Simulation summary

We ran rev-vdW-DF2 on an ordered monolayer of the sulfonic acid C4H10O3S (R-SO3H → RSO3* + H*, R = butyl, H* on a surface anion) on clean rutile SnO2(110) (molecular coverage 2.33 nm⁻², 1 per periodic cell) (remark: this kind of calculation missed its lab check; sensitive to the slab's thickness; such changes were mostly too negative) and found that its surface-dipole contribution to the work function change on coating (vacuum-level step, no band bending) is -1.96 eV. When orthorhombic antipolar HfO2 (space group No. 61, Pbca) containing lanthanum on 6.25% of its cation sites and charge-balancing oxygen vacancies on 1.56% of its O sites (in-plane lattice fixed to the polar phase's (001) plane at 0% biaxial strain, most stable orientation of this phase, one Hf30La2O63 special quasirandom structure) is calculated with HSE06 on r2SCAN+rVV10 geometries (remark: not checked against measurements), the calculated bandgap (counting any defect levels) is 5.18 eV. When sulfur replacing nitrogen paired with titanium replacing aluminum in wurtzite aluminum nitride (charge +1, spin 1/2, about Cs symmetry, nucleus: N with 3 Al at 1.86 to 1.88 Å and 1 Ti at 1.99 Å, 1.99 Å from the atom with the most spin, mean of 2 alike) is calculated with HSE06, the net p-electron spin within the atom's projector augmented-wave sphere is 0.005 electrons. We ran optB88-vdW on rev-vdW-DF2 geometries on an ordered monolayer of the phosphonic acid C6H2F5O3P (R-PO(OH)2 → RPO3H* + ½ H2, R = pentafluorophenyl) on bare Ru(0001) (remark: not checked against measurements; a small difference, which magnifies errors) and found that its reaction energy ΔE_r per molecule inserted into the monolayer (from 2.65 to 3.17 molecules/nm², negative if downhill) is -3.9 eV and its reaction energy ΔE_r per molecule inserted into the monolayer (from 3.17 to 3.97 molecules/nm², negative if downhill) is -3.3 eV. We ran one-shot HSE06 on r2SCAN+rVV10 orbitals and geometries on a polar o-phase (Pca21) Hf0.5Zr0.5O2 (100) film with 6 layers of metal ions and vacuum on both sides (polar direction c, Hf and Zr on alternate planes, 1×2 cell, adsorbate-free, 2 In on the Hf sublattice with 1 O vacancy per 51 Å² cell, dopants in the innermost layers) (remark: not checked against measurements; the doped film is only metastable; the k-mesh can miss a band edge) and found that its IP (face with the higher vacuum level prior to doping) is 8.24 eV, its IP (face with the lower vacuum level prior to doping) is 8.41 eV, its χ at the face whose vacuum level was higher before doping is 3.46 eV, its electron affinity at the face with the lower vacuum level before doping is 3.63 eV and its calculated bandgap (counting any surface states) is 4.78 eV. When Sn on Ga's site near the interface of amorphous HfO2 on amorphous InGa3Zn2O8 (1.2 Å into the amorphous InGa3Zn2O8 from interface 1) is calculated with HISS (remark: one site in one model; shallow levels aren't counted; includes a wider rearrangement of the stack), the stable charge state q for any E_F in the a-InGa3Zn2O8 gap is 1 e. We ran r2SCAN on an O atom (bonded to 3 In and 1 Zn; to 2 In and 1 Zn without the defect; 2.62 Å from the defect) at an O vacancy with one H 2.9 Å away (charge -1; as H on metal; the missing O was bonded to 1 In, 1 Ga and 2 Zn; the metals nearest to the vacant site are Ga at 1.7 Å, In at 1.9 Å, Zn at 2.2 Å, Zn at 2.3 Å and In at 3.6 Å) in amorphous In-Ga-Zn oxide (In:Ga:Zn = 3:2:1) (remark: not checked against measurements; a learned potential made the glass; it may ionize in a larger cell; metals trap two of the electrons, and in HSE06 such forms are almost never as stable as charge +1; without the cell's charged background, about 0.2 eV higher per unit of positive charge; with the core hole its sign may differ) and found that its ΔE_B(O 1s, initial state) with respect to the pristine-film O average is -0.39 eV and its initial-state ΔBE(O 1s) vs. the same atom without the defect is -0.31 eV. We ran r2SCAN with HSE06 band edges on silver replacing zinc in MgZnO2 [Pmc2_1] (alloy with ordered site occupancies) (remark: this method missed its lab check) and found that its highest stable charge state is 1 e and its lowest stable charge state q is -1 e.